Within r²SCAN+rVV10, the hexagonal Ho(10-11)/cubic BAs(110) interface is found to have a shortest distance across of 2.47 Å and an interface dipole of -1.71 eV. Pm-3m TbHg(100) on I-42d MgGeAs2(001) was studied in r²SCAN+rVV10, where its shortest distance across equals 2.73 Å and its interface dipole equals -1.01 eV.